Simulation summary

Q: What does DFT (r2SCAN) give for AuAl2 (Fm-3m) (fluorite-type structure, in shear on (111) along [11-2], other stresses relaxed) (remark: past the first instability in r2SCAN)?
A: The shortest Al–Al bond length at peak stress among bonds present in the unstrained crystal is 2.64 Å, the largest separation of initially neighboring aluminum atoms at the highest stress reached is 3.48 Å, the minimum Au–Al distance at maximum stress among atoms that are neighbors in the unstrained crystal is 2.58 Å and the max. Au-Al interatomic distance at max. stress (zero-strain neighbor list) is 2.75 Å.